First-principles data

| compound | case | theory | Wiberg bond index of the W–O bond to the leaving group | central W atomic charge (IAO) [e] | IAO charge q(O) of the leaving atom [e] | forming-bond W–F Wiberg index |
|---|---|---|---|---|---|---|
| the first transition state in the aqueous cleavage of the W-O bond of WO2(OH)-OWO2OH (a cluster model of WO3) by F⁻ | 1 further explicit water, etchant at 1 mol/L, a path on which the metal first binds the new group; at this point: W-F forms and H transfer | ωB97M-V/SMD//B3LYP-D4 | 0.99 | 2.12 | -0.82 | 0.03 |